DFT results

[PBEsol on rescaled r²SCAN geometries] copper [Fm-3m, cubic], (111) cleavage through a layer of substitutional Ag on Cu sites, 6.03 Ag atoms/nm² (1 per 3 primitive surface cells), charge-neutral supercell, cleaved between atomic layers 2.06 Å apart (remark: the same calculation in r2SCAN missed its lab check): segregation energy per Ag atom from the bulk to the relaxed fracture surface (negative for an embrittler) = -0.50 eV, change in relaxed work of separation ΔW_sep/W_sep,0 relative to the pure crystal = -14.8 %